Computed values

crystal & space group & case & method & lowest ω_opt(Γ) (< 0 if imaginary) [cm⁻¹] \\
\hline
AsF4 & P1, No. 1 & at 1.5 GPa & HSE06+D3(BJ) & 57.77 \\